Calculated properties

According to r²SCAN, La2Ru3Ir intermetallic in R-3m, rhombohedral has a principal component of the electric field gradient at the iridium site of -25.0 ×10²¹ V/m², a (Vxx − Vyy)/Vzz at the Ir site of 0.00, a magnitude of the Ir quadrupole coupling constant of 493 MHz and a highest zero-field quadrupole resonance frequency of the Ir nuclei of 247 MHz.
At the r2SCAN+U+rVV10 level, KHgMnCl5 in C2/c shows a principal component of the electric field gradient at the mercury site of -20.5 ×10²¹ V/m² and a (Vxx − Vyy)/Vzz at the Hg site of 0.25.
At the r²SCAN level, LaIrAl2 intermetallic in R-3m, rhombohedral shows a principal component of the electric field gradient at the iridium site of 4.55 ×10²¹ V/m² and a (Vxx − Vyy)/Vzz at the Ir site of 0.00.
According to r²SCAN, NbRuIrPt intermetallic in Pmmm, orthorhombic has a principal component of the electric field gradient at the platinum site of 1.80 ×10²¹ V/m² and a (Vxx − Vyy)/Vzz at the Pt site of 0.15.
According to r²SCAN, La2RhCuAu intermetallic in P2_1/m, monoclinic has a principal component of the electric field gradient at the gold site of -17.0 ×10²¹ V/m², a (Vxx − Vyy)/Vzz at the Au site of 0.70, a magnitude of the Au quadrupole coupling constant of 224 MHz and a highest zero-field quadrupole resonance frequency of the Au nuclei of 121 MHz.
According to r²SCAN, Lu2Au2In intermetallic in P4/mbm, tetragonal has a principal component of the electric field gradient at the gold site of -16.6 ×10²¹ V/m² and a (Vxx − Vyy)/Vzz at the Au site of 0.98.
At the r²SCAN level, PdPtZn2 intermetallic in P4/mmm, tetragonal shows a principal component of the electric field gradient at the platinum site of 14.6 ×10²¹ V/m² and a (Vxx − Vyy)/Vzz at the Pt site of 0.00.
At the r²SCAN level, Sc3Ir2Cu intermetallic in P4/mmm, tetragonal shows a principal component of the electric field gradient at the iridium site of 5.39 ×10²¹ V/m², a (Vxx − Vyy)/Vzz at the Ir site of 0.00, a magnitude of the Ir quadrupole coupling constant of 106 MHz and a highest zero-field quadrupole resonance frequency of the Ir nuclei of 53.2 MHz.